Calculated properties

1. ZnHfF6 (space group Fm-3m), -3.6% biaxial strain in the (110) plane, other dimensions held: GGA-PBEsol energy relative to the unstrained cell 29.16 meV/atom, mean in-plane stress, positive in tension -8.935 GPa
2. Pt2Si3 (space group P63/mmc), +2.4% biaxial strain in the (0001) plane: r2SCAN meta-GGA volume 16.5 Å³ per atom
3. Pb5Si6 (space group C2/c, No. 15), at 6 GPa: GGA-PBE density of states within about 0.4 eV of the Fermi level 0.435 states/eV per atom
4. NiSi (nickel monosilicide) (space group P63/mmc, No. 194): DFT-LDA (remark: doubtful: it includes the strain energy of another functional's geometry) formation energy -0.03 eV per atom; vs expt.: NiSi (Pnma): formation enthalpy = -86.1 kJ/mol, or -0.446 eV/atom (298 K)
5. Hf3Si3N8 (space group R-3m, No. 166): GGA-PBEsol density 8.152 g/cm³, mean distance to the nearest neighbour 1.965 Å, lattice constant a 5.857 Å, lattice constant c 15.05 Å, mean distance from the Hf site to its first shell of neighbours 2.078 Å
6. YSc2Ga2N5 (space group R-3m, No. 166): GGA-PBE electron effective mass 0.41 electron masses
7. SiPb (space group I-4m2, No. 119): GGA-PBEsol density of states within about 0.2 eV of the Fermi level 0.494 states/eV per atom
8. Bi2P2SeS3Te2, sheet: revPBE (remark: doubtful) electron affinity 4.93 eV
9. La2CoIn5Ga5 (space group I-4m2, No. 119), +1% biaxial strain in (100), no Poisson relaxation: r2SCAN meta-GGA density of states within about 0.4 eV of the Fermi level 0.310 states/eV per atom, energy relative to the unstrained cell 1.656 meV/atom, mean in-plane stress, positive in tension 1.113 GPa
10. Ni4AgAuSn2 (space group P4/mmm), -1.5% biaxial strain in the (001) plane: GGA-PBE calculated band gap 0.00 eV
11. CsTlTiF6 (space group P3m1, No. 156): GGA-PBE volume 20.7 Å³ per atom
12. WO3 (space group P4/nmm): HSE06@PBE calculated band gap 2.18 eV; vs expt.: WO3 (P21/c): band gap = 2.8 eV (approximate)